Simulation summary

* cubic InN: rev-vdW-DF2 isotropic aggregate VS 2.736 km/s, Debye temperature (elastic) 363.2 K [experimental value: InN (P63mc): Debye temperature 660 K (298 K)]